Simulation summary

transition-state theory on rev-vdW-DF2//r²SCAN+rVV10 run on amorphous Si3N4 surface with 4.3 NH2 nm⁻² and 4.3 NH nm⁻², reaction C5H7O2* + H2 → Hacac + H* at a full inhibitor layer of acetylacetone (enol) (bound by Hacac + NH2* → C5H7O2* + NH3; 3.4 per nm²), 10 Pa gas pressure, 1.16 nm² cell (remark: r2SCAN+rVV10 missed its lab check on layers' densities and losses; a higher saddle may lie on the way; its edge-sharing tetrahedra may be unusually reactive; one patch of a glass that a learned potential made; the slab has a lower form) finished: Arrhenius activation energy of the reaction from the adsorbed state (250 °C) = 1.95 eV, log10 of the rate constant of the reaction from the adsorbed state in s⁻¹ (250 °C) = -8.3, log10 of the reverse rate constant in s⁻¹ (250 °C) = -4.7, log10 of the reaction probability per collision (250 °C) = -21.2
transition-state theory on r²SCAN+rVV10 run on amorphous SiO2 surface with an OH density of 4.1 nm⁻², reaction Mo(CO)6 → Mo(CO)5* + CO at a full inhibitor layer of trimethoxy(propyl)silane (bound by Si(nPr)(OMe)3 + H* → SiC5H13O2* + CH4O; 2.8 per nm²), less one molecule per cell,, 10 Pa gas pressure, 1.45 nm² cell (remark: not checked against measurements; one patch of a glass that a learned potential made; the slab has a lower form; with estimated vibrations) finished: Arrhenius activation energy of the reaction from the adsorbed state (250 °C) = 1.16 eV, log10 of the prefactor of the reaction from the adsorbed state in s⁻¹ (250 °C) = 11.7, log10 of the rate constant of the reaction from the adsorbed state in s⁻¹ (250 °C) = 0.5, log10 of the reverse rate constant in s⁻¹ (250 °C) = 8.2, log10 of the reaction probability per collision (250 °C) = -9.9